When Mg2NiAu3Zn10 in Cm is calculated with r²SCAN, the enthalpy of formation is -0.18 eV per atom.

We ran TM on CrRh5 in Cmmm (remark: doubtful: it includes the strain energy of another functional's geometry) and found that its enthalpy of formation is -0.08 eV per atom.

We ran rVV10 on C3H6MoN2O6 in P2_1/m and found that its enthalpy of formation is -0.60 eV per atom.

When Al4N2PSb in Amm2 is calculated with PBEsol, the enthalpy of formation is -0.51 eV per atom.